Computed values

W₂SrBaO₈ in I4̄m2
functional: HSE06
computed VBM–CBM gap: 6.2 eV

Hf₃Se₃S₂Te in P1
functional: B3PW91
computed VBM–CBM gap: 1.5 eV

CdZn4SeTe4 in Imm2
functional: LDA
computed VBM–CBM gap: 0.8 eV

GaBP₂ in P4̄m2
functional: GW (G0W0 from r2SCAN)
computed VBM–CBM gap: 1.4 eV